Computed values

ZrRuCoGa (#216), (110) surface plane, thickness t = 8.6 Å by HSE06 => density of electronic states g(E) within roughly 0.2 eV on either side of the Fermi level 0.320 states/eV per atom
ScHfIr₂ (#139), (100) surface plane, thickness t = 6.6 Å by PBEsol => density of electronic states g(E) within roughly 0.2 eV on either side of the Fermi level 0.603 states/eV per atom
Ru₄Rh₅ (#139), (100) surface plane, thickness t = 8.0 Å by HSE06 => density of electronic states g(E) within roughly 0.2 eV on either side of the Fermi level 0.766 states/eV per atom
V₅Ir (#65), (010) surface plane, thickness t = 12.5 Å by vdW-DF2 => density of electronic states g(E) within roughly 0.2 eV on either side of the Fermi level 1.111 states/eV per atom
La₂Pd₆P (#166) by r²SCAN+SOC => density of electronic states g(E) within roughly 0.2 eV on either side of the Fermi level 0.519 states/eV per atom
Ta₂MoCo₉ (#164), (0001) surface plane, thickness t = 18.6 Å by LDA => density of electronic states g(E) within roughly 0.2 eV on either side of the Fermi level 1.234 states/eV per atom
Ti₃Ir₂Zn₃ (#189), (101̄0) surface plane, thickness t = 6.0 Å by r²SCAN+SOC => density of electronic states g(E) within roughly 0.2 eV on either side of the Fermi level 0.729 states/eV per atom
MoRuGe (#187), (112̄0) surface plane, thickness t = 4.2 Å by HSE06 => density of electronic states g(E) within roughly 0.2 eV on either side of the Fermi level 0.474 states/eV per atom
RuZn₂Si, (101̄0)-oriented slab, slab thickness of about 10 Å, indexed in the ordered cell, Ru atoms nearest the surface replaced with Rh by LDA (remark: doubtful) => density of electronic states g(E) within roughly 0.2 eV on either side of the Fermi level 0.322 states/eV per atom
Cu₂GeTe₃ (#44), (010) surface plane, thickness t = 18.8 Å by GAM => density of electronic states g(E) within roughly 0.2 eV on either side of the Fermi level 0.166 states/eV per atom
CrB-type SrGe (#63), (001) surface plane, thickness t = 18.6 Å by r²SCAN => density of electronic states g(E) within roughly 0.2 eV on either side of the Fermi level 0.189 states/eV per atom
GaAl₂PAs₂ (#71), (001) surface plane, thickness t = 17.0 Å by v2-sregTM => density of electronic states g(E) within roughly 0.2 eV on either side of the Fermi level 0.353 states/eV per atom
HfGeTe, (100)-oriented slab, thickness ~10 Å, Pb replacing the outermost Ge atoms by HSEsol+SOC => density of electronic states g(E) within roughly 0.2 eV on either side of the Fermi level 0.239 states/eV per atom
RbCuTe₃ (#15), (001) surface plane, thickness t = 15.4 Å by r²SCAN => density of electronic states g(E) within roughly 0.2 eV on either side of the Fermi level 0.359 states/eV per atom
SrPdSb, (11-20) film, about 9 Å thick (on the ordered crystal's own axes), with Bi for the outermost Sb by LDA (remark: doubtful) => density of electronic states g(E) within roughly 0.2 eV on either side of the Fermi level 0.695 states/eV per atom
IrRhCoAl3 (P4mm), (110) surface, 4.2 Å film by r²SCAN+rVV10 (remark: doubtful) => density of electronic states g(E) within roughly 0.2 eV on either side of the Fermi level 0.531 states/eV per atom
TaNbWMo (#99), (110) surface plane, thickness t = 11.3 Å by HSE06 => density of electronic states g(E) within roughly 0.2 eV on either side of the Fermi level 0.661 states/eV per atom
Co₅Se₈ (#216), (001) surface plane, thickness t = 4.8 Å by r²SCAN => density of electronic states g(E) within roughly 0.2 eV on either side of the Fermi level 0.715 states/eV per atom
Hf₆InN (#148), (112̄0) surface plane, thickness t = 12.6 Å by HSE06 => density of electronic states g(E) within roughly 0.2 eV on either side of the Fermi level 0.617 states/eV per atom
YB₂C (#55), (100) surface plane, thickness t = 10.0 Å by LDA => density of electronic states g(E) within roughly 0.2 eV on either side of the Fermi level 0.204 states/eV per atom
Ta4Ga2N (Pbam), (010) surface, 14.7 Å film by PBEsol => density of electronic states g(E) within roughly 0.2 eV on either side of the Fermi level 0.536 states/eV per atom
La₃Ni₇Cu₂ (#12), (100) surface plane, thickness t = 8.2 Å by r²SCAN => density of electronic states g(E) within roughly 0.2 eV on either side of the Fermi level 0.627 states/eV per atom
Hf2TaGe2 (P4/mbm), (100) surface, 10.3 Å film by optB86b-vdW => density of electronic states g(E) within roughly 0.2 eV on either side of the Fermi level 0.727 states/eV per atom
MnCo2Al (Fm-3m), (110) surface, 6.0 Å film by HSE06 => density of electronic states g(E) within roughly 0.2 eV on either side of the Fermi level 0.234 states/eV per atom, spin polarisation in the vicinity of the Fermi level 30.97 %, maximum site-projected spin moment 3.841 Bohr magnetons
Ru₂CoNi₂Al₅ (#99), (110) surface plane, thickness t = 4.2 Å by r²SCAN => density of electronic states g(E) within roughly 0.2 eV on either side of the Fermi level 0.794 states/eV per atom
BaIr₂GaSn (#129), (100) surface plane, thickness t = 8.9 Å by HSE06 => density of electronic states g(E) within roughly 0.2 eV on either side of the Fermi level 0.395 states/eV per atom
HfTaN (P4/nmm), (100) surface, 8.2 Å film by vdW-DF-cx => density of electronic states g(E) within roughly 0.2 eV on either side of the Fermi level 0.690 states/eV per atom
TiVGe (I4/mmm), (001) surface, 20.8 Å film by r²SCAN+D3(BJ) => density of electronic states g(E) within roughly 0.2 eV on either side of the Fermi level 0.666 states/eV per atom
MgPd₈ (#139) by HSE06 => density of electronic states g(E) within roughly 0.2 eV on either side of the Fermi level 0.886 states/eV per atom
Ca₆Zn₅Sn (#71), (001) surface plane, thickness t = 7.7 Å by r²SCAN => density of electronic states g(E) within roughly 0.2 eV on either side of the Fermi level 0.747 states/eV per atom
Co4Pd (R-3m), (11-20) surface, 8.9 Å film by HSE06 (remark: doubtful: the cells may be in different spin or electronic states, so their differences needn't come from the stated change) => density of electronic states g(E) within roughly 0.2 eV on either side of the Fermi level 0.235 states/eV per atom, spin polarisation in the vicinity of the Fermi level -5.71 %, maximum site-projected spin moment 2.361 Bohr magnetons
Ta3V2C5 (I4/mmm), (110) surface, 6.5 Å film by HSE06 => density of electronic states g(E) within roughly 0.2 eV on either side of the Fermi level 0.354 states/eV per atom